Simulation summary

We ran r2SCAN on scandium silver copper boride (Sc2Ag4Cu2B) (space group No. 139) and found that its formation energy per atom is 0.1 eV atom⁻¹. When sodium calcium lanthanum chloride (NaCaLaCl6) (space group No. 143) is calculated with HISS, the calculated electronic band gap is 6.8 eV. We ran HSE12 on intermetallic ScPd2Ga (space group No. 123) and found that its compression modulus is 134 GPa. When scandium indium nitride (Sc6InN7) (space group No. 71) is calculated with HSE06 (remark: without LO-TO splitting), the highest phonon wavenumber at q = 0 (without LO–TO splitting) is 677 1/cm. We ran PBEsol on Be3CdSeTe3 (space group No. 160) (remark: doubtful) and found that its average electronic part of the relative permittivity is 7.787 and its direction-averaged n(0) is 2.791. We ran MACE-MPA-0 (machine-learned potential) on intermetallic Cu10InSn (space group No. 12) and found that its isotropic shear modulus μ (Hill approximation) is 33.98 GPa, its Young's modulus (Voigt–Reuss–Hill average) is 92.70 GPa, its ω_max(Γ) of the simulation cell is 216.6 1/cm, its energy of mixing ΔE_mix (reference states: Cu5Sn and Cu5In, both in space group Cmmm) is -0.734 meV per atom, its Poisson's ratio (Voigt–Reuss–Hill average) is 0.364 and its polycrystalline longitudinal sound velocity is 4.238 km/s. We ran PBEsol+SOC on intermetallic Mn2Fe2PdPt (space group No. 10) (remark: not the ground state) and found that its net spin moment is 2.2 μ_B/atom. We ran DSH on BaMgZrSe4 (space group P4/nbm) (+0.8% biaxial strain in the (001) plane) and found that its calculated smallest direct gap is 4.156 eV.